Calculated properties

Crystal, Space group, Case, Method, Remark, Result
monoclinic (P21/c) HfO2 with Al on 6.25% of the cation sites and Nb on 6.25% of the cation sites, -, "clamped to the polar phase's (001) plane at -2% biaxial strain, in its own lowest orientation, one quasi-random Hf28Al2Nb2O64 cell", HSE06 on r²SCAN+rVV10 geometries, not checked against measurements, highest filled level relative to the polar Pca21 film's (aligned at the anions) -0.05 eV; lowest empty level relative to the polar Pca21 film's (aligned at the anions) -0.13 eV
hydroxylated (001) face of anatase-phase TiO₂ bearing 4.7 terminal OH groups per square nanometer, -, "C atom (bonded to 2 H and 2 C; one of 2 alike) of intact adsorbed BuNH2, θ = 0.78 nm⁻²", r²SCAN+rVV10, "the real surface's full reconstruction is left out; at best metastable, as a reacted form is lower", bond length C-H 1.10 Å; bond length C-C 1.52 Å; height above the adsorbate-free surface's top heavy atom 2.7 Å
the third intermediate in the aqueous cleavage of the Ge-O bond of Ge(OGeH3)2(OH)-OGeH3 (a cluster model of GeO2) by F⁻, -, "3 further explicit waters, etchant at 1 mol/L, associative path; at this point: adduct", B3LYP-D4/C-PCM, -, Ge-O distance (bond to the leaving group) 2.242 Å; Ge-F distance (new bond) 1.853 Å; angle between the new bond and the bond to the leaving group 172 degrees
the aqueous cleavage of the Si-O bond of Si(OSiH3)F2-OSiH3 (a cluster model of SiO2) by OH⁻, -, "4 further explicit waters, etchant at 1 mol/L, associative path", B3LYP-D4/C-PCM, this method missed its lab check, Gibbs energy rise at 25 °C (between the two points that set ωB97M-V's barrier) 55.6 kJ/mol
zinc-blende indium phosphide, F-43m, "titanium-on-indium substitution, in the q = +1 charge state", r²SCAN + T-matrix, not checked against measurements; the defect's scattering is probably a little low; a charged defect's resonance can depend on the cell's size, "lowest resonant phonon-scattering frequency (sharp or broad, from the scattering phase shifts) 3.0 THz"
"In-Ga-Zn oxide (amorphous, 4:1:1 metal atomic ratio)", -, "O atom (bonded to 2 In and 1 Ga; 2.77 Å from the defect) at an O vacancy holding one H (charge +1; as H on metal; the missing O was bonded to 4 In; nearest metals In at 2.1 Å, In at 2.3 Å, In at 2.5 Å, In at 2.6 Å and Ga at 3.3 Å)", r2SCAN meta-GGA, "not checked against measurements; a learned potential made the glass; without the cell's charged background, about 0.2 eV higher per unit of positive charge; with the core hole its sign may differ", initial-state O 1s binding-energy shift (relative to its element's mean in the defect-free film) 0.30 eV; initial-state O 1s binding-energy shift (relative to the same atom without the defect) 0.07 eV
O vacancy near the interface of amorphous HfO₂ on single-layer MoS₂, -, "4.3 Å deep in the a-HfO₂ layer measured from interface 2, bonded to 4 Hf", TASK, one site in one model; shallow levels aren't counted; includes a wider rearrangement of the stack; a lower structure may be missing, stable charge across the gap of monolayer MoS2 2 e
excess oxygen atom in a-Ru₇₀Ta₃₀, -, "model-averaged, half filling of the ground-state site, ideal triplet O₂ gas", r2SCAN meta-GGA, "not checked against measurements; the glass itself settled at a site, which makes this unsure; a most stable site has a host atom moved to another place, and a lower one may have been missed; a learned potential made the glass", log10 of the gas pressure in bar (25 °C) -85.9; log10 of the gas pressure in bar (100 °C) -66.8; log10 of the gas pressure in bar (400 °C) -33.1
ZnTe, F-43m, "N on Te's site next to a vacancy of Te, charge +1, Cs symmetry, local vibrational mode: the 2nd highest of 6 found about its light atoms", r2SCAN meta-GGA, the structure may be metastable in r2SCAN; further local modes may be missing, "share of the mode's kinetic energy (on the defect's N) 0.92; share of the mode's kinetic energy (on a Zn 1.99 Å from the defect's N, the higher in share of 2 such) 0.04; share of the mode's kinetic energy (on a Zn 1.99 Å from the defect's N, the lower in share of 2 such) 0.04; angle of the motion from a ⟨110⟩ direction (for the defect's N) 0 degrees"
ordered Ga₀.₁₂₅Al₀.₈₇₅N, Cm, "phosphorus-on-gallium substitution, ordered alloy", DD-RSH-CAM, -, lowest stable charge -2 e
diamond-cubic germanium, Fd-3m, "phosphorus–phosphorus complex (P_Ge–P_Ge), spin state with total moment 1 μB for defect charge +1 and 0 μB for defect charge 0", DD-r²SCAN, the pair isn't bound at some charges, mass-weighted displacement ΔQ between the charge states (+1/0) 2.48 amu^½ Å; largest displacement of an atom between the charge states (+1/0) 0.12 Å
Nb(110) + 9.8 O/nm² (adsorbed on the bare surface), -, "removal of one surface atom as Nb(g), surface unit cell of 0.92 nm²", rev-vdW-DF2//r²SCAN+rVV10, not checked against measurements; an upper bound, "removal energy (at the easiest site found, with any ligands taken from the surface) 7.05 eV"
beta-silicon nitride, -, "hafnium–boron complex (Hf_Si–B_Si), energetically preferred configuration in each charge state", HSE06 hybrid DFT, not checked against measurements, transition level above valence band (0/-1) 0.90 eV; pressure coefficient of the transition level's height above the valence band (0/-1) 3 meV/GPa; pressure coefficient of the transition level's depth below the conduction band (0/-1) 11 meV/GPa
copper dialuminide, I4/mcm, "randomly distributed Sn_Al substitutional defects, concentration 9% on the aluminum sublattice, 6.2 per 100 sites overall", r²SCAN on PBEsol geometries, -, density of states at the Fermi level 0.31 states/(eV atom)
diamond cubic silicon, -, "nickel–aluminum complex (Niᵢ–Al_Si), spin state with total moment 1 μB for defect charge 0 and 0 μB for defect charge -1", r2SCAN meta-GGA, "other motions may carry the capture; such barriers missed their lab check, and real ones can be far lower", Marcus capture barrier (electron capture at charge 0) 0.22 eV
Ru(0001) surface with a 1/4 ML p(2×2) oxygen adlayer in hcp hollow sites, -, "surface Ru atom (bonded to O and 9 Ru, and to N of the adsorbate; 0.9 Å below the adsorbate-free surface's top heavy atom; one of 2 alike) beside intact adsorbed Hf(NEtMe)4, θ = 0.57 nm⁻²", r²SCAN+rVV10, -, bond length Ru-O 2.10 Å; shortest bond length Ru-Ru 2.53 Å; longest bond length Ru-Ru 3.05 Å; bond length Ru-N (to the adsorbate) 2.26 Å
dititanium nitride, P4₂/mnm, "sulfur in an interstitial position, kick-out configuration with S on the N site, in equilibrium with 1 bar S₂, provided no compound precipitates", r2SCAN meta-GGA, "not checked against measurements; the lowest interstitial has a host atom off its site, which may take a high barrier to reach; in the undisturbed crystal it would dissolve less, bind to vacancies more strongly and perhaps move faster; beyond the dilute limit, so only a formal value", log10 of the solubility in S atoms per host atom (100 °C) 4.8; log10 of the solubility in S atoms per host atom (400 °C) 0.5; log10 of the solubility in S atoms per host atom (800 °C) -1.5
molybdenum mononitride, Pnma, "one S atom captured by the N monovacancy, S with 6 Mo and 6 N neighbors", r2SCAN meta-GGA, -, shortest S-Mo distance 2.31 Å; shortest S-N distance 2.85 Å; distance of S from the nearest ideal N site (a vacated one) 0.06 Å
aqueous [SiF₃(BH₃)]⁻ → [BH₄]⁻ conversion by HF with release of SiF₄, -, "undissociated species, c = 1 mol/L, pure H2O as implicit solvent only", DLPNO-CCSD(T)/CBS//B3LYP-D4 plus ωB97M-V/SMD solvation, checked against only a few measurements; the continuum hydrates HF too weakly; continuum solvation is poor at so high a charge, Gibbs energy of reaction at 25 °C -68.9 kJ/mol
H/Si₀.₅Ge₀.₅(100)-(2×1) at a coverage of 1 H per dimer atom, -, "recoil ejection of SiH from the surface, kick 50° from the outward normal at a random open azimuth to the group SiH as a whole, which has 3 Si-Ge bonds to the surface and whose Si lies 1.47 Å below the highest atom, 1.22 nm² cell at 0 K, one trajectory after a recoil of 8.626 eV, the departing fragment being the kicked atoms with any ligands that hung on them, less any that have broken away", r²SCAN molecular dynamics, -, force pulling the departing fragment back (at 10.83 fs) 1.85 eV/Å; force pulling the departing fragment back (at 23.6 fs) 2.38 eV/Å; force pulling the departing fragment back (at 40.92 fs) 1.44 eV/Å; force pulling the departing fragment back (at 62.96 fs) -0.35 eV/Å; force pulling the departing fragment back (at 86.08 fs) 0.90 eV/Å; force pulling the departing fragment back (at 110.96 fs) 1.03 eV/Å
RuSi, Pm-3m, "Hf on Si's site, rich limits set by the pure elements or spontaneous vacancies, ignoring other compounds", PBEsol on r²SCAN geometries, not checked against measurements, "solution energy (Ru-rich, Hf from bulk Hf) -0.79 eV; solution energy (Si-rich, Hf from bulk Hf) 0.13 eV"
antiferrodistortive strontium titanate, -, "ruthenium-on-titanium substitution, charge +1, spin 3/2, about C1 symmetry, nucleus: Ti with 6 O at 1.87 to 2.04 Å, 3.93 Å from the atom with the most spin, mean of 3 alike", HSE06 hybrid DFT, some of the distortion may be the host's own, net spin on the atom (in its Voronoi cell) 0.001 electrons; net p spin on the atom (in its PAW sphere) -0.001 electrons
Ni(tmeda)Cl₂* + AlI₂* -> Ni(tmeda)Cl* + AlClI₂* on the Al-terminated (100) surface of NiAl, -, tmeda: tetramethylethylenediamine, rev-vdW-DF2, this method puts whole depositions too far uphill; an adsorbate has partly split, reaction energy (each species adsorbed separately) -0.20 eV
"In-Ga-Zn oxide (amorphous, 3:2:1 metal atomic ratio)", -, "O atom (bonded to 3 In and 1 Ga; 3.33 Å from the defect) at interstitial H (charge -1; as a hydroxyl; nearest metals Ga at 2.4 Å, In at 2.8 Å, Zn at 2.9 Å, Zn at 3.0 Å and Ga at 3.6 Å)", r2SCAN meta-GGA, "such values missed their lab check; a learned potential made the glass; it may ionize in a larger cell; metals trap two of the electrons, and in HSE06 such forms are almost never as stable as charge +1; includes a lasting rearrangement of the glass", quadrupole coupling C_Q of ¹⁷O 3.68 MHz; field-gradient asymmetry η 0.26
C, Fd-3m, "Be on C's site, charge -2, atom: C with 3 C at 1.51 Å and 1 Be at 1.64 Å, 1.6 Å from the defect", r²SCAN ΔSCF, such values missed their lab check; one k-point can split like atoms by about 0.3 eV, core-level C 1s binding-energy shift (relative to the perfect crystal) -4.22 eV; initial-state part of the C 1s shift (relative to the perfect crystal) -4.35 eV; final-state (screening) part of the C 1s shift (relative to the perfect crystal) 0.13 eV
amorphous In-Ga oxide (In:Ga = 2:1), -, "In atom (bonded to 6 O at 2.15 to 2.41 Å), defect-free, quenched sample 8", r²SCAN with semicore states, "such values missed their lab check, which had only other elements; a learned potential made the glass", quadrupole coupling C_Q of ¹¹⁵In -156 MHz
the reaction 3 Ni(iPr-amd)2(g) + AlCl3(g) + 3/2 H2(g) → Ni3Al(s) + 3 HiPr-amd(g) + 3 CH3CHCH2(g) + 3 CH3CCH(g) + 3 CH3CN(g) + 3 HCl(g) + 3 NH3(g), -, "HiPr-amd: N,N'-diisopropylacetamidine, iPr-amd: N,N'-diisopropylacetamidinate", ωB97M(2) with measured sublimation enthalpies and rev-vdW-DF2's formation energy of the solid, the same calculation in ωB97M-V missed its lab check, reaction enthalpy at 298 K 8.71 eV
interstitial H in amorphous Al-Sn-Zn-O with an Al:Sn:Zn atomic ratio of 1:2:4, -, "q = -1, H attached to an O that binds Zn at 2.03 Å, Zn at 2.07 Å and Sn at 2.22 Å, with the second-nearest O 1.72 Å from H", r2SCAN meta-GGA, a learned potential made the glass; this method's wavenumbers just missed their lab check, harmonic O-H stretch wavenumber 3048 cm-1; O-H bond length 1.000 Å; Bader charge of H 0.64 e
monoclinic HfO₂(-111) fluorinated to 18.3 F atoms/nm², -, "I atom (bonded to Hf, and to Hf of the surface) of intact adsorbed HfI4, θ = 0.76 nm⁻²", HSE06 ΔSCF on r²SCAN+rVV10 geometries, "its lab check passed, but had no case like this; the surface is metastable, as it has a lower form; at best metastable, as a reacted form is lower; a bond of the surface opens", "core-level I 3d5/2 binding energy (from the vacuum level of the adsorbate-free surface, calibrated to one measured line) 625.52 eV"
pre-reaction complex of the gas-phase oxidative addition Ru(CO)₃ + SiHCl₃ → RuH(SiCl₃)(CO)₃, -, spin singlet, PW6B95-D3(BJ)//ωB97X-D3(BJ) (ωB97X-V for some structures), not checked against measurements, enthalpy at 298 K relative to the separated reactants -72.2 kJ/mol
bare Mo(110), -, "ordered monolayer of the carboxylic acid C12H22O2 (R-COOH → RCOO* + ½ H2, R = undec-10-enyl), 4.77 molecules per nm², 1 per cell", optB88-vdW on rev-vdW-DF2 geometries, "not checked against measurements; a carboxylate has bent over, and binds through its carbon too", "reaction energy per molecule (from the uncoated surface and the gas, negative if favourable) -3.52 eV"
clean (111) facet of bixbyite-structured In₂O₃, -, "F atom (in F5W; bonded to W, and to In of the surface; one of 2 alike) of reacted WF6 (split into F5W (on In and O) and F (on In)), θ = 0.56 nm⁻²", PBEsol ΔSCF on r²SCAN+rVV10 geometries, "its lab check passed, but had no case like this; other products may be lower", "core-level F 1s binding energy (from the vacuum level of the adsorbate-free surface, calibrated to one measured line) 691.12 eV"